First-principles data

## CsKAl6O4N4 [#122], (1 1 0) facet
r²SCAN+rVV10 results
surface energy γ: 1.9 J m⁻²

## Lu7HfW11SbO48 [#1]
HSE06 results
theoretical lowest direct bandgap: 5.58 eV
theoretical energy gap including spin-orbit interaction: 5.54 eV